Relaxed structures from a DFT study of a free-standing (101) film of 5 cation layers cut from tetragonal (P42/nmc) ZrO2; indexed on a 3.6 × 3.6 × 5.2 Å cell, with 1 × (O added as a peroxide) on each face per 45 Å² cell

They can include metastable forms, forms that only their symmetry keeps from distorting, and reference structures, such as a clean host or a free molecule. Many lattices were held, and may come from another functional. Learned potentials proposed many of the starting structures, and made any amorphous part.

A film (42 O and 20 Zr atoms), relaxed in r2SCAN+rVV10:
62
Lattice="7.1895 0 0 3.5947 6.3247 0 0 0 28.7" pbc="T T F"
O 6.361 0.782 6.997
O 0.368 0.138 7.559
O 3.522 0.276 7.91
O 5.425 3.725 8.004
O 8.939 3.711 7.982
Zr 5.337 1.497 8.625
Zr 7.182 4.669 8.567
Zr 1.828 1.44 8.734
Zr 3.577 4.574 8.689
O 3.58 2.451 9.238
O 7.182 2.195 9.312
O 5.27 5.852 9.545
O 9.172 5.899 9.457
O 7.236 4.479 10.611
O 3.578 4.441 10.768
O 1.847 1.678 10.934
O 5.346 1.662 10.97
Zr 7.186 2.56 11.519
Zr 9.004 5.717 11.541
Zr 3.605 2.555 11.585
Zr 5.388 5.701 11.588
O 7.204 0.292 12.135
O 3.591 0.217 12.185
O 5.457 3.808 12.428
O 8.935 3.81 12.434
O 3.609 2.385 13.632
O 7.188 2.369 13.638
O 5.383 5.942 13.927
O 9.008 5.968 13.899
Zr 3.602 0.481 14.499
Zr 7.195 0.505 14.503
Zr 5.404 3.65 14.535
Zr 8.984 3.632 14.501
O 3.582 4.501 15.1
O 7.212 4.529 15.085
O 1.815 1.761 15.395
O 5.387 1.76 15.405
O 3.58 0.327 16.587
O 7.219 0.333 16.585
O 5.403 3.951 16.84
O 8.986 3.843 16.879
Zr 3.587 4.766 17.439
Zr 5.397 1.512 17.47
Zr 1.804 1.621 17.492
Zr 7.206 4.77 17.453
O 3.652 2.444 18.089
O 7.143 2.44 18.096
O 8.996 5.972 18.306
O 5.4 6.082 18.417
O 3.541 4.589 19.473
O 7.259 4.591 19.479
O 5.397 1.648 19.784
O 1.804 2.111 19.792
Zr 3.689 2.666 20.324
Zr 7.108 2.662 20.325
Zr 8.995 5.747 20.448
Zr 5.4 5.787 20.448
O 3.533 0.451 21.023
O 7.264 0.453 21.022
O 5.4 3.836 21.15
O 2.542 4.077 21.702
O 8.259 4.077 21.703
